Computed values

Calculations on the (110) face of ZrHf₄C₅ (I4/mmm) (9.2 Å film) with r2SCAN+SOC yield an E_vac − EF of 4.02 eV.

With HSE06 hybrid DFT, we obtain for a Ga-for-vanadium substitution (site 3 of 3) in V₃BaO₈ (P2₁/m) (1 in 12) (remark: doubtful) a computed largest energy gap near the Fermi level of 1.644 eV.

Calculations on a Bi-for-Mn substitution in MnInF₃ (P1̄) (1 in 6) with r2SCAN meta-GGA (remark: not the ground state; doubtful: the run may have ended in a false, metastable or unconverged electronic or spin state) yield a net spin magnetic moment per cell of 26 Bohr magnetons.

Calculations on a Cl-for-S substitution (next to 5 Pb and 1 Sr) in Pb₃SrS₄ (Cmmm) (1 in 16) with r2SCAN meta-GGA (remark: doubtful) yield an energy of substitution of 0.04 eV.

With r2SCAN meta-GGA, we obtain for Co₂La₂Mg (Immm) a volume per atom of 22.0 A^3/atom.

Calculations on the (10-10) surface of Ca2VIr3 (P63/mmc) (9.5 Å film) with HSE06 hybrid DFT yield a computed VBM–CBM gap of 0.00 eV.

With GGA-PBEsol, we obtain for Sc substituting for Zr in ZrTa3C4 (Pmmm) (1 in 4) an electronic DOS in a window of about ±0.4 eV centered on the Fermi energy of 0.307 states/eV per atom.

As measured, undoped V2Mg3O8 (Cmce) has an optical gap of 3.85 eV (fundamental absorption boundary, optical absorption). Calculations on a Ti-for-Mg substitution (site 2 of 2) in V₂Mg₃O₈ (Cmce) (1 in 6) with HSE06 hybrid DFT yield a computed largest energy gap near the Fermi level of 2.258 eV, a computed occupied-unoccupied gap of 2.258 eV, a net spin magnetic moment per cell of 2 Bohr magnetons and a largest local spin magnetic moment μ_spin of 0.755 Bohr magnetons.